Simulation summary

SrCa3Zn2W2O12 (space group P1) was studied in DFT-LDA, where its volume per atom equals 11 Å^3/atom.
LiFeN (space group P6_3mc) was studied in PW91, where its calculated band-gap energy equals 0.2 eV.
A 2D sheet of poitevinite (H2CuSO5) (1L) was studied in PBE+D3(BJ) (remark: doubtful), where its net magnetic moment μ equals 0.1 μB/atom.
Within DFT (PBEsol), the (110) facet of TaTiC2 (space group P4/mmm) (6.6 Å thin film) is found to have an E_surf of 1.8 J m-2.